## Lu11Ge10 (I4/mmm)
r²SCAN results
shear modulus: 55 GPa
Young's modulus: 136 GPa

## (0 1 1) Pd5Ni4 surface (Immm)
r2SCAN+rVV10 results
work function: 4.77 eV